DFT results

We ran WC on tetragonal InAl₂P₂As in I-4m2 and found that its volume is 22.8 Å^3/atom. We ran r2SCAN meta-GGA on rhombohedral Cd₄SSe₃ in R3m ((0001) biaxial strain, ε = +2%) and found that its softest optical mode frequency at q = 0 (negative if unstable) is 29.02 cm^-1. When tetragonal Mg₂Zn₃Te₅ in I-4m2 is calculated with r2SCAN+D4, the calculated lowest direct bandgap is 2.054 eV. When triclinic Ag₂Al₂S₂TeSe in P1 is calculated with GGA-PBEsol, the calculated lowest direct bandgap is 1.282 eV. When cubic HfMnAuRh in F-43m is calculated with DFT-LDA, the magnetization M is 1.02 μB/atom. When tetragonal Ta₂RuNiSn₂ in I-42d is calculated with r2SCAN+rVV10, the volume is 18.5 Å^3/atom. We ran PET-OMAD-S (machine-learned potential) on tetragonal Sc₂RuPt in P4/mmm (+3% biaxial strain in (100), no Poisson relaxation) (remark: without LO-TO splitting) and found that its top zone-centre optical mode is 305 cm^-1. When antiperovskite Y₃TlC is calculated with rev-vdW-DF2 (remark: without LO-TO splitting), the top zone-centre optical mode is 299 cm^-1. When rhombohedral MnPtBr₆ in R-3 is calculated with HSE06 hybrid DFT, the average nearest-neighbor distance is 2.513 Å, the lattice parameter along the a axis is 6.514 Å, the lattice parameter c is 17.56 Å and the mean Br-site bond distance (CN = 2) is 2.599 Å. We ran SevenNet-0 (machine-learned potential) on orthorhombic TiVNi₆ in Cmmm (remark: without LO-TO splitting) and found that its top zone-centre optical mode is 294 cm^-1. When tetragonal NaMg₂AlSe₄ in I-42m is calculated with GGA-PBEsol, the static dielectric constant ε0 is 7.4. We ran HSE06 hybrid DFT on rhombohedral Pb₄SiGe₃ in R3m and found that its formation energy per atom is 0.35 eV/atom. We ran HSE06 hybrid DFT on monoclinic RuPt₂ in C2/m and found that its density of electronic states g(E) within roughly 0.4 eV on either side of the Fermi level is 0.847 states/eV per atom. When monoclinic La₂Si₂O₇ in C2/m (lattice parameters set to La₂Ti₂O₇ values) is calculated with r2SCAN meta-GGA (remark: without LO-TO splitting), the top zone-centre optical mode is 931 cm^-1. We ran PET-OMat-S+D3(BJ) (machine-learned potential) on monoclinic LiO in C2/m (-1.2% [010] uniaxial strain) and found that its energy difference ΔE with respect to the unstrained lattice is 0.488 meV per atom and its uniaxial stress σ (positive in tension) is -1.357 GPa. We ran HSE06 hybrid DFT on orthorhombic Sc₃As₂S in Immm and found that its formation energy per atom is -1.78 eV/atom. When rock-salt SnAs in Fm-3m (at 3 GPa) is calculated with PET-OMAD-S (machine-learned potential), the bulk modulus K is 83 GPa. We ran HSE06+D3(BJ) on Hf3Se4Te2 in C2/m and found that its volume is 25.5 Å^3/atom. We ran GGA-PBEsol on SmBi2O4Br in P4/mmm and found that its magnetization M is 0.62 μB/atom. We ran rVV10 on trigonal GeScSbSe in P3m1 and found that its volume is 30.8 Å^3/atom. We ran HISS on ScCuGe in P-62m and found that its density of electronic states g(E) within roughly 0.2 eV on either side of the Fermi level is 0.097 states/eV per atom. When Ba in Im-3m (+3% biaxial strain in the (001) plane, other dimensions held) is calculated with HSE06 hybrid DFT, the calculated energy band gap is 0.00 eV. In the lab, unstrained Ba (bcc, Im-3m) shows a band gap of 0 eV (a metal, no gap). When monoclinic PTaO₄ in Cm is calculated with DD-PBE0, the calculated lowest direct bandgap is 4.025 eV. We ran DFT-LDA on Ba3MgO in Pm-3m (+2% biaxial strain in the (001) plane, other dimensions held) and found that its softest optical mode frequency at q = 0 (negative if unstable) is 46.05 cm^-1.